Computed values

- In₂BPSb₂ (No. 119): DFT-PBE (remark: doubtful) electronic density of states near the Fermi level (within about 0.2 eV) 0.107 states/eV per atom
- alpha-Sn, (111) biaxial strain, ε∥ = +2.4%, ε⊥ = 0: DFT-PBE electronic density of states near the Fermi level (within about 0.2 eV) 0.110 states/eV per atom, energy difference ΔE with respect to the unstrained lattice 9.361 meV/atom, average in-plane normal stress (+ tensile, − compressive) 1.860 GPa
- wurtzite MgSe (No. 186): DFT-PBE volume 27 Å3/atom
- ZrTaC₂ (No. 187): DFT-PBEsol ΔHf -0.7 eV atom⁻¹